DFT results

gaseous SiH3OCH3 / PBE0-D3(BJ) / C-H distance: 1.09 Å / C-O distance: 1.41 Å / Si-O distance: 1.64 Å / shortest Si-H distance: 1.480 Å / longest Si-H distance: 1.49 Å
the gas-phase abstraction Ir(acac)(CO)2 + OH → Ir(CH3C(O)CHC(CH2)O)(CO)2 + H2O, acac: acetylacetonate / ωB97X-D3(BJ) / C-H distance (reacting bond in the first reactant): 1.10 Å / C-H Mayer bond order (reacting bond in the first reactant): 0.95 / Hirshfeld charge on the Ir in the first reactant: 0.09 e / Hirshfeld charge on the C at the reaction site in the first reactant: -0.11 e